Compound & System & Theory & Remark & Result \\
\hline
adsorbate-free Rh(111) & C atom (bonded to 3 H and Pt, and to Rh of the surface) of intact adsorbed Pt(MeCp)Me3, at a coverage of 1.01/nm² & RPBE ΔSCF on r²SCAN+rVV10 geometries & not checked against measurements; partly dissociated, with a bond stretched by over 18% & C 1s BE shift (adsorbate-free surface WF added, ref. C bonded to 3 H and Pt in MeCpPtMe3 gas) -0.86 eV \\
hydroxylated monoclinic HfO2(-111) surface (2.3 terminal OH/nm², 2.3 bridging OH/nm²) & C atom (bonded to 3 H and F) of intact adsorbed CH3F, at a coverage of 0.76/nm² & PBEsol ΔSCF on r²SCAN+rVV10 geometries & not checked against measurements; less sure, as electrons probably drifted into a level that the hole pulls down & ΔBE(C 1s) vs. C bonded to 3 H and F in CH3F(g) -1.21 eV \\
amorphous SiO2 with 4.1 OH per nm² & C atom (in a molecule with no bond to the surface; bonded to 2 H and 2 C; one of 2 alike) of intact adsorbed BuPO3H2, coverage 0.69 per nm² & PBEsol ΔSCF on r²SCAN+rVV10 geometries & not checked against measurements; one small patch, and a learned potential made the glass; the surface is metastable, as it has a lower form & core-level C 1s binding-energy shift (relative to C bonded to 2 H and 2 C in gaseous BuPO3H2, a mean over 2 such atoms) -0.81 eV \\
bare Mo(110) & C atom (bonded to 2 H and 2 C; C-C 1.52 to 1.53 Å) of intact adsorbed BuPO3H2, coverage 0.65 per nm² & r²SCAN ΔSCF on r²SCAN+rVV10 geometries & not checked against measurements & core-level C 1s binding-energy shift (relative to C bonded to 2 H and 2 C in gaseous BuPO3H2, 1.52 and 1.52 Å from its heavy neighbours, after adding the adsorbate-free surface's work function) -1.13 eV; initial-state part of the C 1s shift (relative to C bonded to 2 H and 2 C in gaseous BuPO3H2, 1.52 and 1.52 Å from its heavy neighbours, after adding the adsorbate-free surface's work function) 0.97 eV; final-state (screening) part of the C 1s shift (relative to C bonded to 2 H and 2 C in gaseous BuPO3H2, 1.52 and 1.52 Å from its heavy neighbours, after adding the adsorbate-free surface's work function) -2.10 eV \\